Calculated properties

With transition-state theory on optB88-vdW//r2SCAN+rVV10, we obtain for the reaction C2H3O2* + H2 → AcOH + H* at a full inhibitor layer of acetic acid (bound by AcOH → C2H3O2* + ½ H2; 6.8 per nm²) on bare Co(0001) slab (cell footprint 1.47 nm², gas pressure set to 10 Pa) (remark: r2SCAN+rVV10 missed its lab check on layers' densities and losses) a common logarithm of the rate coefficient for the reverse process (per second) at 250 °C of 9.4 and a log10 of the fraction of impinging molecules that react at 250 °C of -6.0.